* diamond (C), Au<sub>C</sub> defect, charge -1, spin 1, about C3v symmetry, nucleus: C with 4 C at 1.48 to 1.57 Å, 2.55 Å from the atom with the most spin, mean of 3 alike: PBEsol on HSE06 geometries isotropic ¹³C hyperfine coupling constant 4.76 MHz, dipolar ¹³C hyperfine coupling constant T (A∥ = a<sub>iso</sub> + 2T) 0.72 MHz, Voronoi spin population of the atom 0.015 electrons
* 4H-CSi, nearest-neighbor S<sub>C</sub>–Ga<sub>Si</sub> pair, 4H polytype, charge 0, spin 1/2, on the hexagonal site of C and the hexagonal site of Si, about C1 symmetry, nucleus: C with 4 Si at 1.88 to 1.89 Å, 3.56 Å from the atom with the most spin: DD-PBE0 on HSE06 geometries (remark: may not be the lowest state of this charge; the cell is far too small for this state; sensitive to the k-mesh) isotropic ¹³C hyperfine coupling constant 33.5 MHz, dipolar ¹³C hyperfine coupling constant T (A∥ = a<sub>iso</sub> + 2T) -0.17 MHz, Voronoi spin population of the atom 0.006 electrons